Calculated properties

amorphous SiO2 with 4.1 OH per nm², band of the antisymmetric Si-O stretch of O bonded to two Si (the higher in wavenumber of 2 such; one mode per cell) at the reacting site after the step O-H* + O-Si(nPr)Cl2* → (O)2Si(nPr)Cl* + HCl (earlier: Si(nPr)Cl3 binds at O-H and loses Cl as HCl), 1.5 nm² cell / r2SCAN+rVV10 (remark: not checked against measurements; one small patch, and a learned potential made the glass; the product may have lower forms) / IIR per cell (E ⊥ surface): 330 km/mol